DFT results

CCSD(T) on pairs of molecules (with Hartree-Fock, MP2 and D4 for the rest) predicts that As₄S₃ in Pnma has a lattice energy by CCSD(T) of 112.7 kJ/mol.